CdInSbTe (R3m) by r2SCAN with spin-orbit coupling => r2SCAN valence-band split-off energy 0.690 eV, r2SCAN spin splitting at the valence band maximum 0.000 meV, linear-in-k spin-splitting parameter of the valence band edge from r²SCAN 0.03 eV Å, Rashba contribution to the spin texture at the valence band edge (r2SCAN) 0.00 %, r2SCAN spin splitting at the conduction band minimum 11 meV
ordered Mg0.75Zn0.25Te (P-43m) by r2SCAN with spin-orbit coupling => r2SCAN valence-band split-off energy 0.835 eV, r2SCAN spin splitting at the valence band maximum 0.000 meV, r2SCAN spin splitting at the conduction band minimum 0.000 meV, r2SCAN k-linear spin-splitting coefficient at the CBM 0.00 eV Å, relative weight of the Rashba component in the r2SCAN conduction-band-edge spin texture 0.00 %